Calculated properties

germanium dangling bond with two Ge neighbors and one O neighbor, near the interface between Ge(001) and HfO$_{2}$, 0.4 Å into the Ge from interface 2, the lower (001) face of Ge against HfO2, total charge 0, reaction: Ge• + H2 → Ge-H + H; HISS (remark: one path at one site in one model; not checked against measurements); reaction energy at infinite separation of reactants and products 1.36 eV
a Si dangling bond (backed by two Si and one O) near the interface of Al2O3 on Si(001), 0.6 Å into the Si from interface 2, the lower (001) face of Si against Al2O3, total charge 0, reaction: Si• + HF → Si-F + H; r2SCAN meta-GGA (remark: one path at one site in one model; an end point may not be fully relaxed; not checked against measurements); reaction energy at infinite separation of reactants and products -0.20 eV
Si dangling bond with three Si back-bonds in the near-interface region of Si(001) covered by HfO$_{2}$, 0.6 Å into the Si from interface 1, the upper (001) face of Si against HfO2, total charge 0, reaction: Si• + H2 → Si-H + H; LC-ωPBE (remark: one path at one site in one model; the same calculation in HSE06 missed its lab check); reaction energy at infinite separation of reactants and products 1.10 eV